Formula & Symmetry & System & Theory & Remark & Result \\
\hline
ZnSc2GeO6 & P-3m1 & - & rev-vdW-DF2 & - & V/N 12 A^3/atom \\
Be2Hf & P6/mmm, no. 191 & - & LAK & - & calculated Eg 0.0 eV \\
TiNi2Si6 & Immm & +2% biaxial strain in the (010) plane & r2SCAN & - & unit-cell edge length a 3.720 Å; b 6.378 Å; length of lattice vector c 10.86 Å; density ρ 4.302 g cm⁻³; mean NN distance 2.385 Å; shortest center-to-vertex distance in the Si coordination polyhedron 2.332 Å \\
triniobium aluminide & P4/mmm, no. 123 & shear strain of +3% between the [110] and [001] directions & r2SCAN & doubtful & average vF 3.495 10⁵ m/s \\
ε-tricobalt nitride & - & (10-10)-plane biaxial strain: +1.6% & r2SCAN & - & magnetic moment 0.9 Bohr magnetons per atom \\
Ti2ScN & R-3m, no. 166 & - & PBEsol+DMFT & - & calculated Eg 0.0 eV \\
Zr4PbC2Se & P-6m2, no. 187 & - & HSE06 & - & formation energy per atom -1.1 eV per atom \\
Li2MnSiSe4 & I-4, no. 82 & - & PBEsol+U & - & magnetic moment 0.0 Bohr magnetons per atom \\